rev-vdW-DF2 gives the transition state for diffusion of C into the Al-terminated θ-CuAl2(001) surface (C areal density 1.4 nm⁻², path endpoints: lowest-energy subsurface sites ≤ 2.15 Å and 2.15–4.3 Å deep) a vibrational frequency of C in the fixed host (lower of two modes across the path) of 476 cm⁻¹ and a vibrational frequency of C in the fixed host (higher of two modes across the path) of 579 cm⁻¹.